Simulation summary

We ran DFT (r2SCAN) on the Ga4GeSe4 (2 0 1) surface (space group Pa-3) and found that its specific surface energy is 0.61 J m⁻².
We ran DFT (r2SCAN) on the (0 1 0) facet of karrooite (Ti2MgO5) (space group Cmcm) and found that its specific surface energy is 0.92 J m⁻².
When the Cs3P3O2F16 (1 -1 0) surface (space group P-1) is calculated with r2SCAN+rVV10, the specific surface energy is 0.16 J m⁻².
We ran r2SCAN+rVV10 on the Cs6SBr (1 3 0) surface (space group C2/m) and found that its specific surface energy is 0.14 J m⁻².
We ran DFT (PBEsol) on the SnGa2MoTa8 (1 1 0) surface (space group Cccm) and found that its specific surface energy is 2.35 J m⁻².
When the Sb3AsO6 (1 1 0) surface (space group P21) is calculated with r2SCAN+rVV10, the specific surface energy is 0.25 J m⁻².
When the Nb3CN (0 1 3) surface (space group Fddd) is calculated with DFT (r2SCAN), the specific surface energy is 1.98 J m⁻².
When the AgCuMg2Sb2 (1 1 4) surface (space group I-4c2) is calculated with r2SCAN+rVV10 (remark: perhaps lowered by a distortion), the specific surface energy is 0.81 J m⁻².